Calculated properties

Hf-Rh-Al compound HfRh4Al3 [R-3m], (0001)-oriented surface, half a plane of Hf termination above Rh | r2SCAN meta-GGA | perpendicular relaxation of the outermost hafnium atoms away from the slab's central plane: -0.20 Å
KCrP2S7 (001) surface [C2], half a plane of K termination above S | r2SCAN meta-GGA | perpendicular relaxation of the outermost potassium atoms away from the slab's central plane: -0.65 Å
Th2S3-type Ti2O3 [Pnma], (101) surface, ending in O over O and TiO | r2SCAN+U | perpendicular relaxation of the outermost oxygen atoms away from the slab's central plane: -0.06 Å
Ta3SiN4 (211) surface [Pm-3m], half a plane of Ta2N2 termination above TaSiN2 | r2SCAN meta-GGA | perpendicular relaxation of the outermost tantalum atoms away from the slab's central plane: -0.38 Å | perpendicular relaxation of the outermost nitrogen atoms away from the slab's central plane: -0.39 Å